{"formula": "Rb4AuI2Cl", "sg": "P-1", "xc": "PET-OMat-S (machine-learned potential)", "enthalpy of formation [eV atom⁻¹]": -1.38}
{"formula": "Mn-Ni-Hg compound MnNi6Hg", "sg": "P-6m2", "xc": "r²SCAN", "enthalpy of formation [eV atom⁻¹]": 0.06}
{"formula": "calcium iron cobalt carbide CaFeCoC2", "sg": "I-4m2", "xc": "r2SCAN+rVV10", "remark": "doubtful: it includes the strain energy of another functional's geometry", "enthalpy of formation [eV atom⁻¹]": -0.06}
{"formula": "Pb3Mg3S2Se4", "sg": "P-3m1", "xc": "SevenNet-l3i5 (machine-learned potential)", "enthalpy of formation [eV atom⁻¹]": -0.85}
{"formula": "IrPO2F6", "sg": "Cmmm", "xc": "r2SCAN+D3(BJ)", "enthalpy of formation [eV atom⁻¹]": -1.54}
{"formula": "titanium nickel silicide TiNi2Si3", "sg": "R3m", "xc": "r²SCAN", "enthalpy of formation [eV atom⁻¹]": -0.52}
{"formula": "Ti-Pt-Pb compound TiPtPb", "sg": "F-43m", "xc": "PET-OMAD-S (machine-learned potential)", "enthalpy of formation [eV atom⁻¹]": -0.52}
{"formula": "NbIr2Co", "sg": "Ama2", "xc": "GGA-PBEsol", "enthalpy of formation [eV atom⁻¹]": -0.47}